First-principles data

SiO2 (silicon(IV) oxide) in P212121, -1% biaxial strain in the (001) plane / HSE06 / calculated band gap: 7.44 eV; vs experiment: unstrained SiO2 (amorphous, fused silica): band gap = 9.0 eV (298 K)